Calculated properties

Sn4P3S (space group Pm-3m) by PBEsol → mass density 5.81 g/cm3, D(EF) 0.45 per eV per atom
rhombohedral BiI3 by r2SCAN+D4 → mass density 5.54 g/cm3, signed distance to the hull of all other phases (positive above) -141 meV per atom; vs expt.: density = 5.778 g/cm³ (293 K)
Nb4CuBe (space group P4/mcc, No. 124) by r2SCAN → mass density 7.97 g/cm3, signed distance to the hull of all other phases (positive above) 42 meV per atom, E_coh per atom 5.60 eV atom⁻¹, D(EF) 0.71 per eV per atom
SrAl2O4 (space group I-4) by r2SCAN → mass density 3.34 g/cm3, E_coh per atom 6.17 eV atom⁻¹